amorphous SiO$_{2}$ with 4.1 OH/nm², band of the bend of OH bonded to Si (mixed with the antisymmetric Si-O stretch of O bonded to two Si; the higher in wavenumber of 2 such; one mode per cell) at the reacting site before the step O-H* + O-SiH3* → (O)2SiH2* + H2 (earlier: SiH3(NiPr2) binds at O-H and loses NiPr2 as HNiPr2), A$_{cell}$ = 1.5 nm²
functional: rev-vdW-DF2
remark: not checked against measurements; one small patch, and a learned potential made the glass
IR intensity per cell from the dynamic dipole normal to the surface: 34 km/mol

4H-SiC (P63mc), B on C's site next to a vacancy of Si, on the hexagonal site of C and the hexagonal site of Si, net spin 0 μB at charge +1 and 1 μB at charge 0
functional: r²SCAN
remark: one charge is never the lowest (negative U); the same atoms are lower as another defect; the spin is unsure; it has rearranged away from the named sites
offset ΔQ of the potential energy curve minima for charge states +1 and 0: 1.60 amu^½ Å
maximum displacement of any atom between the q = +1 and q = 0 geometries: 0.18 Å

initially bare Rh(100), after adsorbing 3.5 Cl per nm², 1.15 nm² cell
functional: r²SCAN+rVV10
remark: its electronic state is in doubt; this method missed its lab check on level shifts
φ: 4.98 eV
change in work function from the unmodified surface: -0.22 eV

aqueous [Bi(C2H8N2)2(H2O)4]³⁺, distorted dodecahedral, singlet, ligand bound by 4 amine N; ligand, in any protonation state: ethylenediamine
functional: ωB97M-V/SMD//B3LYP-D4 with no outer waters
smallest Wiberg bond order of the Bi–N(amine) bonds to the ligand: 0.35
maximum Bi–N_amine Wiberg bond order to the ligand: 0.46
min. Bi–O(aqua) Wiberg bond order (WBO): 0.11
maximum bismuth–water bond order (Wiberg): 0.12